DFT results

At the vdW-DF2 level, CuTi5HfTe2 (Amm2, No. 38) (remark: doubtful: it includes the strain energy of another functional's geometry) shows an energy of mixing from Hf6CuTe2 and Ti6CuTe2 in the P-62m structure of 16.23 meV/atom.
At the vdW-DF2 level, Hf3Ti3CuTe2 (P-62m) (remark: doubtful: it includes the strain energy of another functional's geometry) shows an energy of mixing from Hf6CuTe2 and Ti6CuTe2 in the P-62m structure of 36.04 meV/atom.